First-principles data

r²SCAN+U+rVV10 run on KMnCrCl₆ (P-31c, no. 163) finished: size of the Mn NMR quadrupolar coupling CQ = 6.86 MHz, maximum manganese nuclear quadrupole resonance (NQR) frequency = 2.06 MHz, Vzz(Cr) = 0.064 ×10²¹ V/m², EFG asymmetry parameter η at the Cr site = 0.00, size of the Cr NMR quadrupolar coupling CQ = 0.230 MHz, maximum chromium nuclear quadrupole resonance (NQR) frequency = 0.115 MHz
r²SCAN+rVV10 run on Mg2GeSe4 (I-42m) finished: size of the Ge NMR quadrupolar coupling CQ = 8.10 MHz, maximum germanium nuclear quadrupole resonance (NQR) frequency = 1.35 MHz, Vzz(Se) = 32.4 ×10²¹ V/m², EFG asymmetry parameter η at the Se site = 0.26